## Ti3CN in P3m1
r²SCAN results
volume: 11.7 Å³ per atom